With r²SCAN on HSE06 geometries, we obtain for a lithium–sodium defect pair (Li_{Mg}–Na_{Mg}) in rock-salt MgO (charge -1, spin 1/2, about Cs symmetry, nucleus: Na with 6 O at 2.20 to 2.26 Å, part of the defect, 2.26 Å from the atom with the most spin) (remark: HSE06, which gave the structure, may spread the hole too far; the isotropic part lacks core polarization) an isotropic hyperfine constant A_iso of ²³Na of -7.39 MHz and an anisotropic HFCC b for Na-23 (A_parallel = a + 2b) of 1.79 MHz.